{"formula": "CuPd2Te2", "sg": "Cmcm", "case": "no spin", "xc": "r2SCAN", "modulus of elasticity in shear [GPa]": 19, "Young's modulus E [GPa]": 55}
{"formula": "VGa", "sg": "P4/mmm", "case": "no spin", "xc": "r2SCAN", "modulus of elasticity in shear [GPa]": 72, "Young's modulus E [GPa]": 188}
{"formula": "hexagonal ThCu₂ intermetallic", "sg": "P6/mmm, no. 191", "xc": "r2SCAN", "modulus of elasticity in shear [GPa]": 31, "Young's modulus E [GPa]": 84}
{"formula": "NdPd4Sb12", "sg": "Im-3", "xc": "r2SCAN", "modulus of elasticity in shear [GPa]": 19, "Young's modulus E [GPa]": 53}
{"formula": "NaH2PO4", "sg": "Fdd2", "xc": "r2SCAN", "modulus of elasticity in shear [GPa]": 23, "Young's modulus E [GPa]": 57}
{"formula": "TlCuRe2O8", "sg": "P-3m1", "xc": "r²SCAN+rVV10", "modulus of elasticity in shear [GPa]": 10, "Young's modulus E [GPa]": 28}
{"formula": "triclinic Li₂UF₈ (lithium uranium fluoride)", "sg": "P1̄, no. 2", "case": "treated as non-magnetic", "xc": "r²SCAN+rVV10", "modulus of elasticity in shear [GPa]": 18, "Young's modulus E [GPa]": 46}
{"formula": "TlHgSbTe3", "sg": "Cc", "xc": "r²SCAN+rVV10", "modulus of elasticity in shear [GPa]": 12.6, "Young's modulus E [GPa]": 31.7}
{"formula": "orthorhombic CdZrO₃ (cadmium zirconium oxide)", "sg": "Pnma, no. 62", "xc": "r2SCAN", "modulus of elasticity in shear [GPa]": 78, "Young's modulus E [GPa]": 205}
{"formula": "tetragonal ZrGa intermetallic", "sg": "I4₁/amd, no. 141", "xc": "PBE", "modulus of elasticity in shear [GPa]": 74, "Young's modulus E [GPa]": 183}
{"formula": "Sc6CdZnN2", "sg": "Fm-3m", "xc": "r2SCAN", "modulus of elasticity in shear [GPa]": 90, "Young's modulus E [GPa]": 213}
{"formula": "orthorhombic LuNiSn intermetallic", "sg": "Pnma, no. 62", "xc": "r2SCAN", "modulus of elasticity in shear [GPa]": 47, "Young's modulus E [GPa]": 122}
{"formula": "trigonal Rb₂PtC₂ (rubidium platinum carbide)", "sg": "P3̄m1, no. 164", "xc": "r²SCAN+rVV10", "modulus of elasticity in shear [GPa]": 18.2, "Young's modulus E [GPa]": 47.7}
{"formula": "orthorhombic EuPt₅H₄ (europium platinum hydride)", "sg": "Cmmm, no. 65", "xc": "r2SCAN", "modulus of elasticity in shear [GPa]": 38, "Young's modulus E [GPa]": 106}
{"formula": "hexagonal Ta₅BAs₃", "sg": "P6₃/mcm, no. 193", "xc": "PBE", "modulus of elasticity in shear [GPa]": 37, "Young's modulus E [GPa]": 104}
{"formula": "α-MoO₃", "xc": "r²SCAN+rVV10", "modulus of elasticity in shear [GPa]": 49, "Young's modulus E [GPa]": 116}